First-principles data

YCuSi(11-20) surface in P-6m2, #187, film thickness 4.1 Å
functional: r2SCAN meta-GGA
workfunction: 3.6 eV

Y4ScAg5(110) surface in P4/mmm, #123, film thickness 9.9 Å
functional: DFT-LDA
workfunction: 3.6 eV

Sc5Rh2Au in Fmmm, #69, neutral gold self-interstitial (Au_{i}), 32-atom supercell, referenced to the pure elements
functional: r²SCAN-L
remark: doubtful: it includes the strain energy of another functional's geometry
defect formation enthalpy ΔHf: 0.8 eV

ScBr3 in R-3, #148, atomically thin sheet, N = 4 layers
functional: r²SCAN+D3(BJ)
conduction band minimum below the vacuum level: 4.2 eV

VCrMnSi in F-43m, (110) surface, 4.0 Å film
functional: PET-OMat-S (machine-learned potential)
surface energy γ: 2.3 J/m2

V4W(0001) surface in R-3m, #166, film thickness 13.0 Å
functional: r2SCAN meta-GGA
average DOS within approximately ±0.2 eV of the Fermi level: 1.433 states/eV per atom

CuBC4N4 in P-43m, #215, bismuth incorporated on the carbon sublattice (BiC), sublattice concentration 1/16
functional: r2SCAN meta-GGA
largest atomic spin magnetic moment: 0.165 μ_B

WMo3Se6Te2 in Pmm2
functional: r²SCAN+D3(BJ)
a-axis length: 3.364 Å
length of lattice vector b: 13.37 Å
unit cell dimension c: 5.811 Å

Ba2Au4Ga3Sn in P-4m2, #115, neutral missing barium atom (VBa), supercell of 30 atoms
functional: r²SCAN+SOC
average DOS within approximately ±0.4 eV of the Fermi level: 0.431 states/eV per atom

LaAuCu2(11-20) surface in R3m, #160, film thickness 6.4 Å
functional: optPBE-vdW
remark: doubtful: it includes the strain energy of another functional's geometry
surface energy γ: 1.1 J/m2

GaSF in Pnnm, #58, atomically thin sheet, N = 2 layers
functional: PBEsol+D3
conduction band minimum below the vacuum level: 5.0 eV

NaIn2GaI4 in P2/m, #10, neutral iodine-on-sodium antisite (INa), 32-atom supercell, referenced to the pure elements
functional: PET-OMat-S (machine-learned potential)
defect formation enthalpy ΔHf: 2.9 eV

K2NaSbO4(100) surface in I-4, #82, film thickness 15.3 Å
functional: HISS+SOC
ionization energy: 7.9 eV

Mo2Ga2C in P6_3/mmc, #194, zinc incorporated on the molybdenum sublattice (ZnMo), sublattice concentration 1/16
functional: PET-MAD-S 1.6 (machine-learned potential)
substitution energy: 1.3 eV

Mg2SiO4 in Cmc2_1, #36, sodium incorporated on the silicon sublattice (NaSi), sublattice concentration 1/6
functional: HISS
remark: doubtful
calculated max. energy gap near EF: 4.493 eV
calculated HOMO-LUMO gap: 0.121 eV
total spin moment ms of the cell: 1 μ_B
largest atomic spin magnetic moment: 0.761 μ_B
experiment: undoped Mg2SiO4 (forsterite, Pnma): optical gap = 7.5 eV (single crystal, onset of absorption, possibly excitonic, band gap may be higher, optical transmission)

NaLi2AgI4 in Aem2, #39
functional: r2SCAN meta-GGA
atomic volume: 36 Å³/atom

MgZn2HgSTe3 in Pm, #6
functional: TPSSh
calculated band gap Eg: 1.0 eV

Ta7NbN8 in C2, #5, carbon incorporated on the nitrogen sublattice (CN) (site 4 of 4), sublattice concentration 1/24
functional: HSE06 hybrid DFT
calculated HOMO-LUMO gap: 0.000 eV

Al4PAsSb2 in Cm, (010) surface, 10.4 Å film
functional: TASK
conduction band minimum below the vacuum level: 4.1 eV

FePt3Ga in C2/c, (010) surface, 14.5 Å film
functional: DFT (PBEsol)
magnetization M: 0.7 μB per atom

MgCdHgTe3(010) surface in Cm, #8, film thickness 9.2 Å
functional: HSEsol
calculated smallest direct gap: 2.119 eV

Ni2MnFe in C2, #5
functional: PBEsol+DMFT
largest long-lived d-shell local moment in the paramagnetic state: 2.606 μ_B
maximum short-time (τ = 0) d-shell moment: 3.065 μ_B

Mg6RhAg2(0001) surface in P-3m1, #164, film thickness 8.7 Å
functional: vdW-DF
remark: doubtful: it includes the strain energy of another functional's geometry
surface energy γ: 0.9 J/m2

Ti6CoS2 in P-62m, #189
functional: DFT (PBEsol)
C33: 261.5 GPa
C44: 98.52 GPa
Poisson's ratio (Voigt–Reuss–Hill average): 0.266
aggregate compressional wave velocity VP: 7.233 km s⁻¹
aggregate shear-wave velocity VS: 4.084 km s⁻¹
elastic-constant Debye temperature TD: 561.5 K

CuAl2Se4 in I-42m, #121
functional: SOGGA
average DOS within approximately ±0.2 eV of the Fermi level: 0.495 states/eV per atom

ZrAgAl(001) surface in Cmcm, #63, film thickness 10.8 Å
functional: DFT-LDA
remark: doubtful: it includes the strain energy of another functional's geometry
surface energy γ: 1.8 J/m2

wurtzite MnTe(11-20) surface, film thickness 8.9 Å
functional: HSE06 hybrid DFT
remark: not the ground state
largest atomic spin magnetic moment: 4.557 μ_B

Co6NiGe4 in P3m1, #156, neutral missing cobalt atom (VCo) (site 5 of 6), supercell of 33 atoms
functional: DFT (PBEsol)
average DOS within approximately ±0.4 eV of the Fermi level: 1.049 states/eV per atom
spin polarization ratio near the Fermi energy: -28.52 %
total spin moment ms of the cell: 7.474 μ_B
largest atomic spin magnetic moment: 1.015 μ_B

SrAg3Al2 in P6/mmm, In substituting for Ag, 1 in 18
functional: DFT (PBEsol)
average DOS within approximately ±0.4 eV of the Fermi level: 0.433 states/eV per atom

Na3CoO2 in P42/mnm, (100) surface, 13.9 Å film
functional: HISS
calculated band gap Eg: 2.2 eV

YRuSi in P4/nmm, (100) surface, 6.2 Å film
functional: PET-OMAD-S (machine-learned potential)
surface energy γ: 1.8 J/m2

TiNbWN3 in P-6, #174
functional: TASK
average DOS within approximately ±0.4 eV of the Fermi level: 0.059 states/eV per atom